When CuAuS [Cmcm] is calculated with r2SCAN, the ⟨ħω_LO⟩ is 15 meV.